Computed values

Formula  Symmetry  Case  Method  Result
Zr2TiPdSi4  Pm  Ge substituting for Si (next to 2 Pd, 5 Si, 2 Ti and 3 Zr), 25% Ge  TPSS  electronic DOS in a window of about ±0.4 eV centered on the Fermi energy 0.437 states/eV per atom
rocksalt titanium carbide  -  substitutional hafnium impurity at the titanium site (Hf_Ti), 1 in every 16 substituted  DFT-PBE  electronic DOS in a window of about ±0.4 eV centered on the Fermi energy 0.158 states/eV per atom
InAlPAs  R3m  (11-20) surface, 6.1 Å film  DFT-PBE  calculated band gap 0.45 eV
Ti3SrBa2O9  P3m1, #156  -  B3LYP  calculated largest E_g near the Fermi energy 4.228 eV; calculated energy of the lowest unoccupied state relative to the highest occupied state 4.228 eV